Calculated properties

- Mg$_{2}$Pd$_{3}$Cu$_{2}$ [#12]: r²SCAN intensity reflection coefficient at 450 nm 54 %, intensity reflection coefficient at 550 nm 59 %, intensity reflection coefficient at 633 nm 60 %, intensity reflection coefficient at 650 nm 61 %
- MgPd$_{7}$As$_{2}$ [#139]: r²SCAN intensity reflection coefficient at 450 nm 53 %, intensity reflection coefficient at 550 nm 55 %, intensity reflection coefficient at 633 nm 61 %, intensity reflection coefficient at 650 nm 62 %
- Y$_{5}$Ge$_{6}$ [#65]: r²SCAN intensity reflection coefficient at 450 nm 47 %, intensity reflection coefficient at 550 nm 45 %, intensity reflection coefficient at 633 nm 46 %, intensity reflection coefficient at 650 nm 47 %
- CuAuSbTe [R-3m]: r²SCAN intensity reflection coefficient at 450 nm 50 %, intensity reflection coefficient at 550 nm 64 %, intensity reflection coefficient at 633 nm 68 %, intensity reflection coefficient at 650 nm 68 %
- NbV$_{2}$Ru [#225]: r²SCAN intensity reflection coefficient at 450 nm 68 %, intensity reflection coefficient at 550 nm 67 %, intensity reflection coefficient at 633 nm 66 %, intensity reflection coefficient at 650 nm 66 %
- Y$_{3}$PdCu$_{2}$ [#65]: r²SCAN intensity reflection coefficient at 450 nm 31 %, intensity reflection coefficient at 550 nm 44 %, intensity reflection coefficient at 633 nm 50 %, intensity reflection coefficient at 650 nm 52 %
- Ba$_{2}$Rh$_{3}$Ir$_{2}$B$_{4}$ [#69]: r²SCAN intensity reflection coefficient at 450 nm 41 %, intensity reflection coefficient at 550 nm 45 %, intensity reflection coefficient at 633 nm 46 %, intensity reflection coefficient at 650 nm 46 %
- VWCr [I4mm]: r²SCAN intensity reflection coefficient at 450 nm 59 %, intensity reflection coefficient at 550 nm 58 %, intensity reflection coefficient at 633 nm 57 %, intensity reflection coefficient at 650 nm 57 %
- CaPd$_{2}$GeSi [#129]: r²SCAN intensity reflection coefficient at 450 nm 54 %, intensity reflection coefficient at 550 nm 68 %, intensity reflection coefficient at 633 nm 73 %, intensity reflection coefficient at 650 nm 75 %
- Fe$_{2}$PdPt [#65]: r²SCAN intensity reflection coefficient at 450 nm 57 %, intensity reflection coefficient at 550 nm 61 %, intensity reflection coefficient at 633 nm 61 %, intensity reflection coefficient at 650 nm 61 %
- Nb$_{5}$Mo$_{3}$ [#123]: r²SCAN intensity reflection coefficient at 450 nm 59 %, intensity reflection coefficient at 550 nm 59 %, intensity reflection coefficient at 633 nm 61 %, intensity reflection coefficient at 650 nm 61 %
- BaCa6Mg6 [Immm]: r²SCAN intensity reflection coefficient at 450 nm 60 %, intensity reflection coefficient at 550 nm 66 %, intensity reflection coefficient at 633 nm 76 %, intensity reflection coefficient at 650 nm 77 %
- Pt$_{3}$Cu$_{4}$Zn [#71]: r²SCAN intensity reflection coefficient at 450 nm 61 %, intensity reflection coefficient at 550 nm 66 %, intensity reflection coefficient at 633 nm 67 %, intensity reflection coefficient at 650 nm 67 %
- CaIr$_{2}$GaGe [#129]: r²SCAN intensity reflection coefficient at 450 nm 52 %, intensity reflection coefficient at 550 nm 54 %, intensity reflection coefficient at 633 nm 55 %, intensity reflection coefficient at 650 nm 54 %
- ErNi10Si2 [P4/nmm]: r²SCAN intensity reflection coefficient at 450 nm 59 %, intensity reflection coefficient at 550 nm 61 %, intensity reflection coefficient at 633 nm 61 %, intensity reflection coefficient at 650 nm 61 %
- Ba$_{5}$Se$_{4}$Br [#71]: r²SCAN+rVV10 intensity reflection coefficient at 450 nm 14 %, intensity reflection coefficient at 550 nm 10 %, intensity reflection coefficient at 633 nm 8 %, intensity reflection coefficient at 650 nm 7 %